TbB3O6 [C2/c] by r²SCAN → electron mass (along b) 1.4 m_e, electron mass (at 10° from the normal to the ab plane) 2.3 m_e, electron mass (at 10° from a) 5.6 m_e